First-principles data

Measurements on bulk Fe (phase not stated) find a band gap of 0 eV (a metal, no gap). At the HSE06 hybrid DFT level, the (0001) facet of Fe (R-3m, rhombohedral) (d_slab = 7.7 Å) shows a calculated bandgap energy of 0.00 eV. According to r2SCAN meta-GGA, the (11-20) facet of ReSc6O12 (R-3, rhombohedral) (d_slab = 9.2 Å) has a calculated bandgap energy of 0.65 eV. At the HSE06 hybrid DFT level, AlZn4Pd5 (P4/mmm, tetragonal) shows a calculated bandgap energy of 0.00 eV. At the HSE06 hybrid DFT level, the (010) facet of Y5LaAs6 (C2/m, monoclinic) (d_slab = 18.5 Å) shows a calculated bandgap energy of 0.00 eV. At the HSE03 level, the (100) facet of Pb3SeTe2 (Pmmn, orthorhombic) (d_slab = 4.5 Å) shows a calculated bandgap energy of 1.44 eV. According to PBEsol+D3(BJ), a 2D form of BiSb2GaTe6 (Cm, monoclinic) (3L) has a calculated bandgap energy of 0.38 eV. At the HSE06 hybrid DFT level, the (100) surface of AcZnPO (P4/nmm) (14.3 Å film) shows a calculated bandgap energy of 1.71 eV. At the HSE06 hybrid DFT level, the (010) facet of Ru2WV3 (Cmmm, orthorhombic) (d_slab = 19.1 Å) shows a calculated bandgap energy of 0.00 eV.